Compound & Space group & Case & Theory & γ_surf [J/m^2] \\
\hline
TlH3Br4 & R-3c & (21-31) surface & r2SCAN+rVV10 & 0.16 \\